Computed values

At the PBEsol level, the (110) surface of Ti2Nb3N5 [I4/mmm] (6.5 Å film) shows a surface energy of 1.55 J/m².
At the TM level, the (11-20) surface of HgSbAs [R3m] (7.8 Å film) (remark: doubtful: it includes the strain energy of another functional's geometry) shows a surface energy of 0.33 J/m².
At the SG4 level, the (110) surface of Ta3Mo3C4 [P4mm] (8.8 Å film) (remark: doubtful: it includes the strain energy of another functional's geometry) shows a surface energy of 2.00 J/m².
According to HSE06, the SnSrS₂(100) surface [Pmn2₁] (film 10.4 angstroms in thickness) (remark: doubtful: it includes the strain energy of another functional's geometry) has a surface energy of 0.56 J/m².
At the WC level, the diyttrium carbide electride(101̄1) surface (film 12.2 angstroms in thickness) (remark: doubtful: it includes the strain energy of another functional's geometry) shows a surface energy of 1.39 J/m².
At the HSE06 level, the (001) surface of ZrCo4P2 [P42/mnm] (5.2 Å film) (remark: doubtful: it includes the strain energy of another functional's geometry) shows a surface energy of 2.10 J/m².
According to rev-vdW-DF2, the TlHg₂WF₆(010) surface [Immm] (film 7.8 angstroms in thickness) (remark: doubtful: it includes the strain energy of another functional's geometry) has a surface energy of 0.15 J/m².
According to MACE-MPA-0 (machine-learned potential), the Al₂GaP₂Sb(010) surface [Cm] (film 10.0 angstroms in thickness) has a surface energy of 0.62 J/m².
At the PBEsol level, the MoWTi₂C₄(112̄0) surface [R3m] (film 7.6 angstroms in thickness) (remark: doubtful: the cell isn't fully relaxed) shows a surface energy of 3.23 J/m².
At the r²SCAN level, the GaZnTi(112̄0) surface [P6₃/mmc] (film 6.3 angstroms in thickness) shows a surface energy of 1.61 J/m².
According to HSE12s, the PtMo₂C(101̄0) surface [P3̄m1] (film 7.5 angstroms in thickness) (remark: doubtful: it includes the strain energy of another functional's geometry) has a surface energy of 2.25 J/m².
At the PBEsol level, the SnAgSc(101̄0) surface [P6₃mc] (film 3.9 angstroms in thickness) shows a surface energy of 1.36 J/m².
According to r²SCAN, the NiPt₆Co₅(001) surface [Immm] (film 16.9 angstroms in thickness) (remark: doubtful: it includes the strain energy of another functional's geometry) has a surface energy of 2.09 J/m².
At the r²SCAN level, the RhIr₂Sc₄(101̄1) surface [R3̄m] (film 7.6 angstroms in thickness) shows a surface energy of 1.76 J/m².
According to PBEsol, the Eu₂PBr(112̄0) surface [R3̄m] (film 8.4 angstroms in thickness) has a surface energy of 0.87 J/m².
According to HSE06, the SnCuSbSe₃(010) surface [P2₁/m] (film 4.0 angstroms in thickness) (remark: doubtful: it includes the strain energy of another functional's geometry) has a surface energy of 0.14 J/m².
According to LDA, the NiHfGe₂(100) surface [Pmn2₁] (film 3.9 angstroms in thickness) (remark: doubtful: it includes the strain energy of another functional's geometry) has a surface energy of 1.47 J/m².
According to r²SCAN, the ZnCaBaAs₂(110) surface [Cmc2₁] (film 16.7 angstroms in thickness) (remark: doubtful: it includes the strain energy of another functional's geometry) has a surface energy of 0.91 J/m².
According to PET-OMAD-S (machine-learned potential), the (11-20) surface of Sn2Si7C [R3m] (7.7 Å film) has a surface energy of 1.21 J/m².
At the HSE06 level, the Cu₂LiSi(110) surface [Fm3̄m] (film 4.0 angstroms in thickness) (remark: doubtful: it includes the strain energy of another functional's geometry) shows a surface energy of 0.89 J/m².
At the PBEsol level, the Co₃Mo₂Si₄(010) surface [Imm2] (film 5.8 angstroms in thickness) shows a surface energy of 2.67 J/m².
According to PET-MAD-S 1.6 (machine-learned potential), the K₂N₂Cl(010) surface [C2/m] (film 10.5 angstroms in thickness) has a surface energy of 0.31 J/m².
At the rev-vdW-DF2 level, the Cu₄Ag(001) surface [C2/m] (film 12.4 angstroms in thickness) (remark: doubtful: it includes the strain energy of another functional's geometry) shows a surface energy of 1.81 J/m².
According to vdW-DF3-opt2, the (101) surface of Ti3Nb2Ru5 [P4/mmm] (12.0 Å film) (remark: doubtful: it includes the strain energy of another functional's geometry) has a surface energy of 2.91 J/m².
At the PBEsol level, the CuPd₂Ca₂(100) surface [Immm] (film 8.5 angstroms in thickness) shows a surface energy of 1.10 J/m².
According to r²SCAN, the Hf₃Lu₄O₁₂(100) surface [P1̄] (film 12.0 angstroms in thickness) has a surface energy of 1.56 J/m².
At the MS-PBEl level, the InZn₂Ba₄(101̄1) surface [R3̄m] (film 9.8 angstroms in thickness) (remark: doubtful: it includes the strain energy of another functional's geometry) shows a surface energy of 0.24 J/m².
According to MS1, the AlGa₂B₂P₅(010) surface [Cm] (film 7.1 angstroms in thickness) (remark: doubtful: it includes the strain energy of another functional's geometry) has a surface energy of 0.89 J/m².
According to PBEsol, the AlAu₈(100) surface [C2/m] (film 17.6 angstroms in thickness) has a surface energy of 1.19 J/m².
According to SCAN+rVV10, the (101) surface of MnAu4Ag [P4/mmm] (9.4 Å film) (remark: not the ground state; doubtful: it includes the strain energy of another functional's geometry) has a surface energy of 1.53 J/m².
At the r²SCAN+SOC level, the CuIr₈(100) surface [I4/mmm] (film 12.1 angstroms in thickness) (remark: doubtful: it includes the strain energy of another functional's geometry) shows a surface energy of 3.05 J/m².
At the PBEsol level, the ordered Sb₂Se₀.₅Te₂.₅(010) surface [Imm2] (film 12.3 angstroms in thickness) (remark: doubtful: the cells may differ in a second way, such as a distortion that only some of them made, so their differences needn't come from the stated change) shows a surface energy of 0.07 J/m².